Formula, Symmetry, Case, measured, Method, Remark, Calculated band gap [eV]
hexagonal Al1 Nb1 Pd2, P6_3/mmc, constrained to the HfPd2Al lattice, -, DFT-PBEsol, -, 0.00
tetragonal Al1 Li1 Se4 Zn2, I-4, -, -, DFT-HSE06, -, 3.02
triclinic C12H10I2ZnN2O4, P-1, -, -, HSE06+D3, -, 2.41
orthorhombic I3 O1 P1, Pmn2_1, +0.5% uniaxial strain parallel to [001], -, HSE06+D3, doubtful: the cell may not be fully relaxed, 3.19
orthorhombic hafnium titanate, P2_12_12_1, -, "HfTiO4 (orthorhombic, Pbcn): optical gap 3.42 eV (film, annealed, indirect allowed transition, XPS Hf:Ti 0.38:0.62, optical absorption)", HSEsol, -, 4.23
monoclinic arsenic telluride, -, [001]–[010] shear strain: +3%, unstrained As2Te3 (C2/m): band gap 1.0 eV (298 K), HSE06+D3(BJ), -, 0.70
tetragonal C2 Hg1 N2, I-42d, [110]–[001] shear strain: +1.5%, -, EV93, -, 5.00
CO2, P42/mnm, -, -, DD-r2SCANH, -, 11.94
Pd, Fm-3m, -0.75% biaxial strain in the (111) plane, "unstrained Pd (Fm-3m): band gap 0 eV (a metal, no gap)", vdW-DF3-opt1, -, 0.00
tetragonal Ba2 Se3 Sr2 Te1, I4/mmm, at 2 GPa, -, TM, -, 1.77
corundum-type indium oxide, R-3c, [0001]–[1-100] shear strain: +1.5%, "unstrained In2O3 (corundum (α), R-3c): optical gap 3.7 eV", DFT-HSE06, -, 2.74
rhombohedral Cu1 Hf3 Pt1 Zr3, R3, -, -, optPBE-vdW, -, 0.00
Pd2NiSi4, C2/m, -0.8% uniaxial strain along [100], -, DFT-HSE06, -, 0.00
monoclinic C2H6Mg, P2_1/c, -, -, AM05, -, 2.52
wurtzite lithium bromide, -, at 1.5 GPa, "LiBr (rock salt, Fm-3m) at ambient pressure: band gap 7.6 eV (mostly low-temperature values)", DFT-r2SCAN, -, 5.77
Nb6MoPd, Pmmm, -, -, DFT-PBEsol, -, 0.00